Relaxed structures from a DFT study of a free-standing (010) film of 6 cation layers cut from polar orthorhombic (Pca21) ZrO2; polar axis c, 2×1 cell, bare, doped with 1 Ti for Zr per 54 Å² cell

They can include metastable forms, forms that only their symmetry keeps from distorting, and reference structures, such as a clean host or a free molecule. Many lattices were held, and may come from another functional. Learned potentials proposed many of the starting structures, and made any amorphous part.

A film (48 O, 1 Ti and 23 Zr atoms), relaxed in r2SCAN+rVV10:
72
Lattice="10.1693 0 0 0 5.2732 0 0 0 29.1" pbc="T T F"
O 7.245 4.407 7.02
O 10.111 4.365 7.052
O 5 1.374 7.223
O 2.177 1.455 7.363
Zr 8.599 3.445 8.019
Zr 1.182 0.013 8.255
Zr 6.249 0.285 8.279
Zr 3.716 2.215 8.435
O 7.429 1.919 8.892
O 2.49 3.879 9.154
O 5.087 3.867 9.176
O 10.133 1.116 9.515
O 10.075 3.73 9.518
O 7.66 4.529 9.587
O 2.533 1.132 9.853
O 5.051 1.253 9.871
Zr 1.2 2.593 10.608
Zr 6.425 2.834 10.604
Zr 3.774 4.936 10.678
Zr 9.216 5.123 10.893
O 3.084 3.169 11.622
O 8.215 3.223 11.668
O 5.568 4.435 11.687
O 0.679 4.275 11.817
O 0.36 1.558 12.18
O 8.054 0.631 12.336
O 3.15 0.562 12.448
O 5.705 1.888 12.405
Zr 3.864 2.365 13.333
Zr 6.317 0.069 13.352
Zr 8.862 2.361 13.378
Zr 1.329 0.047 13.461
O 0.007 3.735 14.363
O 5.095 3.758 14.43
O 2.566 3.92 14.378
O 7.633 3.956 14.36
O 0.006 1.123 14.703
O 5.094 1.093 14.765
O 2.552 1.323 14.775
O 7.648 1.275 14.752
Zr 6.42 2.678 15.678
Zr 1.231 2.713 15.766
Zr 3.782 5 15.756
Zr 8.941 4.999 15.803
O 8.236 3.193 16.684
O 0.614 4.527 16.723
O 2.967 3.273 16.786
O 5.44 4.183 16.963
O 5.76 1.621 17.32
O 0.469 1.791 17.409
O 8.161 0.525 17.52
O 3.132 0.591 17.473
Zr 4.13 2.494 18.227
Zr 1.324 0.225 18.508
Zr 8.874 2.277 18.466
Zr 6.271 5.231 18.545
O 7.646 3.764 19.277
O 0.03 3.851 19.255
O 2.513 1.988 19.505
O 4.937 1.086 19.631
O 5.08 3.738 19.608
O 10.151 1.194 19.901
O 7.549 1.21 19.996
O 2.326 4.614 20.305
Zr 8.848 4.831 20.658
Ti 1.221 3.098 20.773
Zr 6.274 2.649 20.89
Zr 3.414 0.962 21.101
O 0.039 3.954 21.815
O 7.35 4.037 21.777
O 2.04 2.04 21.995
O 4.946 1.813 22.08

A film (48 O, 1 Ti and 23 Zr atoms), relaxed in r2SCAN+rVV10:
72
Lattice="10.1693 0 0 0 5.2732 0 0 0 29" pbc="T T F"
O 7.249 4.414 7.001
O 10.115 4.373 7.033
O 5.006 1.386 7.201
O 2.181 1.462 7.343
Zr 8.604 3.453 8
Zr 1.185 0.022 8.236
Zr 6.252 0.294 8.258
Zr 3.719 2.224 8.414
O 7.433 1.926 8.872
O 2.493 3.887 9.133
O 5.09 3.875 9.153
O 10.138 1.127 9.498
O 10.08 3.739 9.499
O 7.665 4.536 9.567
O 2.535 1.141 9.831
O 5.053 1.261 9.848
Zr 1.204 2.603 10.59
Zr 6.429 2.842 10.584
Zr 3.777 4.945 10.654
Zr 9.218 5.132 10.871
O 3.085 3.178 11.597
O 8.217 3.234 11.651
O 5.573 4.445 11.66
O 0.675 4.281 11.805
O 0.365 1.569 12.165
O 8.059 0.644 12.314
O 3.149 0.569 12.423
O 5.707 1.896 12.377
Zr 6.322 0.079 13.324
Zr 3.863 2.373 13.307
Zr 1.329 0.059 13.444
Zr 8.872 2.373 13.359
O 7.641 3.967 14.337
O 0.011 3.745 14.359
O 5.096 3.769 14.39
O 2.566 3.93 14.357
O 0.012 1.135 14.698
O 5.095 1.103 14.73
O 2.553 1.337 14.746
O 7.656 1.285 14.729
Zr 6.424 2.691 15.636
Zr 3.782 5.008 15.725
Zr 1.236 2.723 15.763
Zr 8.949 5.009 15.793
O 8.233 3.208 16.672
O 0.616 4.541 16.726
O 2.971 3.284 16.76
O 5.438 4.178 16.921
O 5.781 1.607 17.263
O 3.106 0.609 17.425
O 0.484 1.826 17.434
O 8.183 0.542 17.514
Zr 4.157 2.474 18.17
Zr 1.336 0.248 18.518
Zr 8.862 2.3 18.454
Zr 6.272 5.219 18.509
O 7.634 3.764 19.273
O 0.002 3.924 19.274
O 4.921 1.039 19.549
O 2.578 1.992 19.509
O 5.08 3.707 19.541
O 10.158 1.272 19.943
O 7.531 1.221 19.981
O 2.402 4.698 20.285
Zr 8.776 4.852 20.698
Zr 6.206 2.62 20.848
Zr 1.203 3.033 20.847
Ti 3.413 0.971 20.964
O 7.25 4.021 21.753
O 4.832 1.685 21.932
O 10.085 4.046 21.915
O 2.167 1.728 21.999

A film (48 O, 1 Ti and 23 Zr atoms), relaxed in r2SCAN+rVV10:
72
Lattice="10.1693 0 0 0 5.2732 0 0 0 29.1" pbc="T T F"
O 7.244 4.41 6.993
O 10.111 4.369 7.029
O 5.002 1.383 7.194
O 2.176 1.457 7.338
Zr 8.598 3.45 7.995
Zr 1.18 0.017 8.233
Zr 6.248 0.29 8.25
Zr 3.715 2.22 8.407
O 7.428 1.922 8.866
O 2.488 3.883 9.13
O 5.085 3.871 9.147
O 10.134 1.12 9.496
O 10.075 3.733 9.495
O 7.66 4.533 9.56
O 2.532 1.138 9.828
O 5.049 1.257 9.84
Zr 1.2 2.598 10.586
Zr 6.423 2.837 10.577
Zr 3.772 4.941 10.651
Zr 9.213 5.125 10.87
O 3.079 3.175 11.598
O 8.211 3.23 11.646
O 5.568 4.441 11.654
O 0.668 4.273 11.806
O 0.362 1.563 12.163
O 8.054 0.643 12.308
O 3.143 0.564 12.421
O 5.699 1.892 12.37
Zr 6.317 0.075 13.318
Zr 3.857 2.369 13.307
Zr 1.327 0.053 13.443
Zr 8.87 2.371 13.353
O 7.637 3.966 14.329
O 0.009 3.737 14.36
O 5.092 3.764 14.389
O 2.563 3.927 14.366
O 0.009 1.13 14.697
O 5.089 1.095 14.722
O 2.549 1.336 14.745
O 7.651 1.284 14.722
Zr 6.414 2.684 15.631
Zr 3.778 5.005 15.73
Zr 1.235 2.716 15.771
Zr 8.946 5.005 15.779
O 8.22 3.209 16.665
O 0.608 4.534 16.721
O 2.965 3.28 16.78
O 5.426 4.176 16.927
O 5.761 1.61 17.25
O 3.09 0.607 17.417
O 0.477 1.819 17.444
O 8.178 0.549 17.499
Zr 4.151 2.468 18.196
Zr 8.85 2.31 18.443
Zr 1.334 0.229 18.515
Zr 6.291 5.215 18.485
O 7.647 3.794 19.238
O 10.147 3.925 19.261
O 4.914 0.982 19.5
O 2.564 1.935 19.523
O 5.134 3.651 19.586
O 7.513 1.275 19.969
O 10.151 1.257 19.963
O 2.356 4.616 20.266
Zr 8.778 4.867 20.661
Ti 6.31 2.686 20.766
Zr 1.176 2.973 20.856
Zr 3.555 0.876 21.065
O 7.205 3.936 21.671
O 5.189 1.835 21.876
O 10.04 4.036 21.894
O 2.258 1.888 22.107

A film (48 O, 1 Ti and 23 Zr atoms), relaxed in r2SCAN+rVV10:
72
Lattice="10.1693 0 0 0 5.2732 0 0 0 29.1" pbc="T T F"
O 7.293 4.39 7
O 10.16 4.359 7.044
O 5.041 1.359 7.201
O 2.216 1.446 7.356
Zr 8.648 3.435 8.006
Zr 1.228 0.002 8.251
Zr 6.293 0.27 8.254
Zr 3.762 2.205 8.418
O 7.474 1.905 8.867
O 2.538 3.87 9.15
O 5.131 3.852 9.151
O 0.012 1.102 9.517
O 10.127 3.715 9.511
O 7.71 4.517 9.567
O 2.58 1.126 9.847
O 5.094 1.239 9.843
Zr 1.244 2.578 10.607
Zr 6.471 2.818 10.581
Zr 3.823 4.927 10.663
Zr 9.259 5.105 10.886
O 3.115 3.162 11.618
O 5.623 4.428 11.648
O 8.259 3.211 11.653
O 0.704 4.248 11.837
O 0.418 1.539 12.187
O 8.099 0.635 12.312
O 3.187 0.53 12.446
O 5.732 1.87 12.362
Zr 6.362 0.066 13.319
Zr 3.9 2.35 13.315
Zr 8.919 2.361 13.365
Zr 1.378 0.024 13.473
O 5.131 3.744 14.344
O 7.688 3.959 14.317
O 0.07 3.714 14.385
O 2.62 3.913 14.442
O 0.063 1.114 14.721
O 5.133 1.101 14.72
O 7.688 1.286 14.719
O 2.604 1.323 14.777
Zr 6.426 2.689 15.645
Zr 3.868 5.011 15.749
Zr 1.303 2.699 15.798
Zr 8.964 4.997 15.766
O 8.287 3.194 16.634
O 5.691 4.425 16.676
O 0.687 4.509 16.732
O 3.146 3.206 16.883
O 5.652 1.778 17.327
O 8.157 0.572 17.449
O 0.515 1.8 17.447
O 3.155 0.555 17.472
Ti 4.019 2.297 18.241
Zr 8.847 2.317 18.406
Zr 6.236 5.257 18.412
Zr 1.331 0.193 18.522
O 7.568 3.81 19.176
O 10.094 3.92 19.226
O 4.937 3.634 19.274
O 2.551 1.923 19.514
O 4.908 1.018 19.577
O 10.121 1.247 19.933
O 7.512 1.299 19.883
O 2.278 4.592 20.295
Zr 8.705 4.888 20.622
Zr 6.154 2.699 20.69
Zr 1.08 2.961 20.836
Zr 3.443 0.869 21.117
O 7.065 4.2 21.598
O 9.919 3.98 21.863
O 4.929 1.9 21.987
O 2.064 1.812 22.1

A film (48 O, 1 Ti and 23 Zr atoms), relaxed in r2SCAN+rVV10:
72
Lattice="10.1693 0 0 0 5.2732 0 0 0 29" pbc="T T F"
O 0.019 4.345 7.044
O 7.335 4.418 6.999
O 5.082 1.405 7.159
O 2.25 1.476 7.276
Zr 8.673 3.471 8.037
Zr 1.241 0.066 8.202
Zr 6.323 0.313 8.228
Zr 3.776 2.246 8.347
O 7.473 1.956 8.863
O 2.562 3.926 9.069
O 5.151 3.895 9.113
O 0.003 1.167 9.451
O 0.001 3.797 9.549
O 7.732 4.575 9.563
O 2.573 1.175 9.77
O 5.088 1.275 9.797
Zr 1.26 2.61 10.593
Zr 6.471 2.859 10.564
Zr 3.819 4.965 10.568
Zr 9.297 5.172 10.899
O 3.11 3.205 11.525
O 8.248 3.251 11.627
O 5.565 4.454 11.629
O 0.701 4.272 11.96
O 0.367 1.525 12.076
O 8.009 0.659 12.222
O 3.038 0.592 12.334
O 5.668 1.9 12.323
Zr 3.853 2.4 13.243
Ti 1.443 0.099 13.312
Zr 6.322 0.081 13.291
Zr 8.896 2.323 13.307
O 2.44 4.028 14.236
O 5.028 3.778 14.332
O 7.596 3.964 14.274
O 0.095 0.906 14.499
O 10.071 3.527 14.458
O 2.55 1.373 14.617
O 5.08 1.106 14.667
O 7.677 1.285 14.688
Zr 6.389 2.695 15.58
Zr 3.719 5.03 15.642
Zr 1.225 2.643 15.71
Zr 8.97 4.955 15.714
O 8.137 3.212 16.638
O 2.97 3.276 16.64
O 0.594 4.472 16.699
O 5.388 4.204 16.853
O 5.717 1.642 17.21
O 3.043 0.619 17.326
O 0.387 1.756 17.32
O 8.124 0.517 17.427
Zr 4.093 2.497 18.135
Zr 1.273 0.18 18.445
Zr 8.789 2.283 18.372
Zr 6.253 5.221 18.411
O 7.557 3.757 19.213
O 10.072 3.866 19.188
O 2.527 1.888 19.432
O 4.942 1.091 19.492
O 4.996 3.753 19.526
O 7.524 1.229 19.901
O 10.123 1.215 19.862
O 2.295 4.539 20.124
Zr 8.748 4.834 20.625
Zr 6.218 2.644 20.785
Zr 1.116 2.904 20.758
Zr 3.474 0.79 20.989
O 7.223 4.061 21.703
O 10.055 4.006 21.825
O 2.12 1.743 22.001
O 4.981 1.695 21.971

A film (48 O, 1 Ti and 23 Zr atoms), relaxed in r2SCAN+rVV10:
72
Lattice="10.1693 0 0 0 5.2732 0 0 0 29" pbc="T T F"
O 7.291 4.442 6.99
O 10.168 4.406 7.001
O 5.084 1.444 7.2
O 2.266 1.488 7.31
Zr 8.663 3.494 7.981
Zr 1.253 0.055 8.195
Zr 6.316 0.334 8.257
Zr 3.778 2.251 8.412
O 7.485 1.975 8.873
O 2.563 3.918 9.097
O 5.168 3.909 9.204
O 0.026 1.175 9.433
O 10.151 3.794 9.469
O 7.734 4.593 9.54
O 2.586 1.157 9.8
O 5.112 1.278 9.846
Zr 1.257 2.632 10.564
Zr 6.499 2.881 10.57
Zr 3.826 4.98 10.658
Zr 9.298 5.186 10.84
O 3.165 3.191 11.556
O 8.294 3.272 11.57
O 0.734 4.294 11.776
O 5.649 4.505 11.79
O 0.348 1.569 12.087
O 8.033 0.681 12.23
O 5.792 1.904 12.337
O 3.119 0.591 12.364
Ti 6.433 0.206 13.164
Zr 3.909 2.343 13.283
Zr 8.87 2.435 13.3
Zr 1.354 0.09 13.427
O 7.542 4.053 14.207
O 10.143 3.793 14.283
O 2.551 3.95 14.319
O 5.181 0.902 14.506
O 5.005 3.569 14.502
O 0.023 1.188 14.632
O 7.675 1.327 14.612
O 2.606 1.356 14.727
Zr 6.425 2.646 15.587
Zr 1.222 2.762 15.71
Zr 3.84 4.997 15.681
Zr 8.892 5.042 15.673
O 8.209 3.244 16.569
O 0.556 4.558 16.634
O 2.902 3.338 16.77
O 5.421 4.12 16.939
O 5.617 1.532 17.097
O 3.102 0.614 17.368
O 8.1 0.6 17.376
O 0.467 1.826 17.356
Zr 4.12 2.512 18.133
Zr 1.339 0.214 18.414
Zr 8.86 2.323 18.363
Zr 6.267 5.242 18.437
O 7.611 3.792 19.171
O 10.126 3.909 19.168
O 2.57 1.918 19.448
O 4.999 1.138 19.505
O 5.034 3.782 19.554
O 7.571 1.264 19.872
O 10.16 1.254 19.854
O 2.332 4.581 20.141
Zr 8.801 4.873 20.601
Zr 6.261 2.67 20.788
Zr 1.163 2.944 20.755
Zr 3.511 0.828 21.002
O 7.264 4.113 21.67
O 10.086 4.037 21.814
O 5.029 1.729 21.981
O 2.161 1.788 22.01

A film (48 O, 1 Ti and 23 Zr atoms), relaxed in r2SCAN+rVV10:
72
Lattice="10.1693 0 0 0 5.2732 0 0 0 29" pbc="T T F"
O 10.155 4.237 7.004
O 7.299 4.329 7.019
O 5.084 1.311 7.178
O 2.251 1.357 7.261
Zr 8.642 3.335 7.998
Zr 1.216 5.231 8.164
Zr 6.289 0.209 8.273
Zr 3.763 2.153 8.356
O 7.474 1.825 8.926
O 2.51 3.82 9.066
O 5.115 3.8 9.139
O 10.159 1.101 9.391
O 10.082 3.701 9.475
O 7.685 4.409 9.587
O 2.545 1.091 9.765
O 5.058 1.207 9.805
Zr 1.244 2.577 10.518
Zr 6.433 2.786 10.599
Zr 3.782 4.907 10.631
Zr 9.234 5.151 10.806
O 3.072 3.144 11.548
O 5.584 4.446 11.61
O 0.714 4.296 11.693
O 8.209 3.361 11.881
O 7.981 0.802 12.071
O 0.291 1.557 12.073
O 5.596 1.914 12.294
O 3.103 0.541 12.37
Zr 6.339 0.164 13.241
Ti 8.962 2.315 13.163
Zr 3.82 2.353 13.293
Zr 1.295 0.001 13.371
O 10.038 3.648 14.198
O 5.038 3.777 14.307
O 2.487 3.877 14.28
O 7.682 1.663 14.384
O 10.142 1.082 14.571
O 7.48 4.377 14.562
O 5.1 1.12 14.684
O 2.512 1.286 14.695
Zr 1.156 2.678 15.648
Zr 6.436 2.786 15.555
Zr 3.75 4.992 15.647
Zr 8.971 5.061 15.777
O 8.261 3.207 16.612
O 0.635 4.486 16.597
O 2.934 3.243 16.659
O 5.384 4.228 16.872
O 5.763 1.702 17.205
O 0.424 1.748 17.309
O 3.124 0.577 17.372
O 8.106 0.573 17.416
Zr 4.121 2.539 18.113
Zr 6.243 0.007 18.416
Zr 1.342 0.216 18.428
Zr 8.829 2.332 18.375
O 10.117 3.915 19.139
O 7.585 3.814 19.181
O 2.545 1.918 19.42
O 4.967 1.157 19.503
O 5.01 3.81 19.526
O 7.549 1.286 19.89
O 10.153 1.255 19.852
O 2.318 4.584 20.142
Zr 8.771 4.885 20.593
Zr 1.142 2.944 20.743
Zr 6.236 2.701 20.776
Zr 3.502 0.839 20.992
O 7.236 4.136 21.673
O 10.055 4.029 21.794
O 2.151 1.803 21.996
O 5.008 1.754 21.972

A film (48 O, 1 Ti and 23 Zr atoms), relaxed in r2SCAN+rVV10:
72
Lattice="10.1693 0 0 0 5.2732 0 0 0 29" pbc="T T F"
O 7.342 4.424 7.013
O 0.038 4.371 7.085
O 5.055 1.379 7.216
O 2.234 1.468 7.398
Zr 8.683 3.468 8.042
Zr 1.245 0.032 8.304
Zr 6.322 0.293 8.256
Zr 3.782 2.225 8.44
O 7.491 1.94 8.866
O 5.153 3.874 9.137
O 2.558 3.89 9.203
O 0.017 1.14 9.538
O 10.145 3.755 9.565
O 7.739 4.554 9.588
O 5.114 1.255 9.849
O 2.593 1.163 9.901
Zr 6.516 2.844 10.573
Zr 1.243 2.609 10.656
Zr 3.856 4.946 10.653
Zr 9.295 5.145 10.96
O 5.665 4.453 11.6
O 3.218 3.154 11.667
O 8.284 3.231 11.672
O 0.832 4.324 11.845
O 0.302 1.546 12.16
O 8.031 0.617 12.34
O 5.725 1.922 12.357
O 3.333 0.512 12.484
Ti 3.944 2.306 13.134
Zr 6.235 0.063 13.307
Zr 8.828 2.343 13.408
Zr 1.427 0.176 13.491
O 2.339 2.05 14.098
O 10.101 3.773 14.328
O 7.501 3.916 14.329
O 4.885 3.781 14.372
O 4.965 1.17 14.609
O 7.55 1.243 14.746
O 0 1.152 14.778
O 2.359 4.55 15.051
Zr 6.238 2.663 15.585
Zr 1.201 2.735 15.778
Zr 8.84 4.952 15.764
Zr 3.938 0.027 16.009
O 2.953 1.856 16.617
O 8.028 3.172 16.679
O 0.345 4.365 16.82
O 5.358 4.055 17.012
O 5.421 1.428 17.127
O 0.369 1.704 17.434
O 8.006 0.538 17.477
O 2.918 4.494 17.72
Zr 3.955 2.714 18.212
Zr 8.783 2.288 18.404
Zr 1.168 0.046 18.543
Zr 6.249 0.048 18.584
O 2.476 1.704 19.341
O 7.515 3.753 19.302
O 10.042 3.803 19.31
O 4.956 1.42 19.487
O 4.943 4.057 19.804
O 10.057 1.136 19.997
O 7.47 1.212 19.96
O 2.211 4.425 20.334
Zr 8.749 4.774 20.762
Zr 3.577 0.643 20.903
Zr 6.182 2.692 20.896
Zr 1.114 2.765 20.872
O 7.216 4.065 21.839
O 9.986 3.796 21.928
O 5.067 1.514 21.987
O 2.265 1.618 21.971
